Computed values

Task: estimate the transition-state theory on r²SCAN+rVV10 result for the reaction [C4H7O]* + Hf(MeCp)2Me(OMe) → Me* + [C4H7O]Hf(MeCp)2(OMe)* (Hf(MeCp)2Me(OMe) = methoxo(methyl)bis(methylcyclopentadienyl)hafnium) at a full inhibitor layer of butanal (bound by butanal → C4H7O* + ½ H2; 4.0 per nm²) on bare (110) face of tungsten (at a gas pressure of 10 Pa, in a 1.48 nm² simulation cell) (remark: not checked against measurements; a product has no bond to the surface, and might desorb; from a constrained structure, not a true saddle; with estimated vibrations).
Answer: log10(r$_{net}$ / s⁻¹) per site at 150 °C, competing reactions neglected -24.0, log10(r$_{net}$ / s⁻¹) per site at 250 °C, competing reactions neglected -20.4 and log10(r$_{net}$ / s⁻¹) per site at 350 °C, competing reactions neglected -18.0

Task: estimate the transition-state theory on r²SCAN+rVV10 result for the reaction OH* + HCOOH → O2CH* + H2O on methylated a-SiO$_{2}$ slab modeling SiOCH, bearing 2.8 Si-CH$_{3}$ groups and 1.4 OH groups per nm² (at a gas pressure of 10 Pa, in a 1.45 nm² simulation cell) (remark: this method missed its lab check on sticking probabilities; one patch of a glass that a learned potential made; the saddle covers only part of the step; the slab may have a lower form).
Answer: log10(r$_{net}$ / s⁻¹) per site at 150 °C, competing reactions neglected -2.6, log10(r$_{net}$ / s⁻¹) per site at 250 °C, competing reactions neglected -2.3, log10(r$_{net}$ / s⁻¹) per site at 350 °C, competing reactions neglected -2.1 and log10(r$_{net}$ / s⁻¹) per site at 450 °C, competing reactions neglected -1.9

Q: What does transition-state theory on optB88-vdW//r²SCAN+rVV10 give for the reaction [C2H5O]* + Ru(EtCp)2 → EtCp* + [C2H5O]Ru(EtCp) (Ru(EtCp)2 = bis(ethylcyclopentadienyl)ruthenium) at a full inhibitor layer of ethanol (bound by EtOH + OH* → C2H5O* + H2O; 5.4 per nm²), less one molecule per cell, on amorphous Al2O3 with 7.2 OH per nm² (1.11 nm² cell, gas at 10 Pa) (remark: not checked against measurements; a higher saddle may lie on the way; from a constrained structure, not a true saddle; one patch of a glass that a learned potential made; the products lie above the transition state; the slab has a lower form; with estimated vibrations)?
A: The log10(r$_{net}$ / s⁻¹) per site at 150 °C, competing reactions neglected is -38.7, the log10(r$_{net}$ / s⁻¹) per site at 250 °C, competing reactions neglected is -31.7 and the log10(r$_{net}$ / s⁻¹) per site at 350 °C, competing reactions neglected is -27.0.

Task: estimate the transition-state theory on rev-vdW-DF2//r²SCAN+rVV10 result for the reaction Hf(OtBu)4 → Hf(OtBu)3* + OtBu* (Hf(OtBu)4 = tetrakis(tert-butoxo)hafnium) at a full inhibitor layer of ethanol (bound by EtOH → C2H5O* + ½ H2; 5.7 per nm²) on bare Ru(0001) (1.57 nm² cell, gas at 10 Pa) (remark: not checked against measurements; from a constrained structure, not a true saddle; the final products' energy is unknown; the inhibitors move aside, over an unknown barrier; with estimated vibrations).
Answer: log10(r$_{net}$ / s⁻¹) per site at 150 °C, competing reactions neglected -43.9, log10(r$_{net}$ / s⁻¹) per site at 250 °C, competing reactions neglected -36.5 and log10(r$_{net}$ / s⁻¹) per site at 350 °C, competing reactions neglected -31.5

Task: estimate the transition-state theory on HSE06-D3(BJ)//r²SCAN+rVV10 result for the reaction [C11H19O2]* + Mo(CO)6 → [C11H19O2]Mo(CO)5* + CO at a full inhibitor layer of 2,2,6,6-tetramethyl-3,5-heptanedione (enol) (bound by Hthd + NH2* → C11H19O2* + NH3; 1.7 per nm²), less one molecule per cell, on NH$_{2}$/NH-terminated amorphous Si$_{3}$N$_{4}$ (4.3 NH$_{2}$/nm², 4.3 NH/nm²) (at a gas pressure of 10 Pa, in a 1.16 nm² simulation cell) (remark: not checked against measurements; its edge-sharing tetrahedra may be unusually reactive; one patch of a glass that a learned potential made; the reference layer relaxed to a lower form; the slab has a lower form; with estimated vibrations).
Answer: log10(r$_{net}$ / s⁻¹) per site at 150 °C, competing reactions neglected -13.6, log10(r$_{net}$ / s⁻¹) per site at 250 °C, competing reactions neglected -11.1 and log10(r$_{net}$ / s⁻¹) per site at 350 °C, competing reactions neglected -9.3

Task: estimate the transition-state theory on r²SCAN+rVV10 result for the reaction MoCl5 → MoCl4* + Cl* at a full inhibitor layer of aniline (bound by aniline → C6H6N* + ½ H2; 4.5 per nm²), less one molecule per cell, on TiN(100) (clean surface) (at a gas pressure of 10 Pa, in a 1.78 nm² simulation cell) (remark: not checked against measurements; from a constrained structure, not a true saddle; the adsorbed precursor is ionized, so this holds only at about one per cell; the top may be a constrained point on the way into the layer; with estimated vibrations).
Answer: log10(r$_{net}$ / s⁻¹) per site at 250 °C, competing reactions neglected 4.1, log10(r$_{net}$ / s⁻¹) per site at 400 °C, competing reactions neglected 4.1 and log10(r$_{net}$ / s⁻¹) per site at 550 °C, competing reactions neglected 4.0

Q: What does transition-state theory on rev-vdW-DF2//r²SCAN+rVV10 give for the reaction O-[C3H9Si]* + HfI4 → O-HfI3* + [C3H9Si]I at a full inhibitor layer of (dimethylamino)trimethylsilane (bound by SiMe3(NMe2) + H* → SiC3H9* + C2H7N; 2.5 per nm²) on amorphous HfO2 with 6.7 OH per nm² (1.19 nm² cell, gas at 10 Pa) (remark: not checked against measurements; from a constrained structure, not a true saddle; one patch of a glass that a learned potential made; with estimated vibrations)?
A: The log10(r$_{net}$ / s⁻¹) per site at 150 °C, competing reactions neglected is -5.5, the log10(r$_{net}$ / s⁻¹) per site at 250 °C, competing reactions neglected is -4.8 and the log10(r$_{net}$ / s⁻¹) per site at 350 °C, competing reactions neglected is -4.4.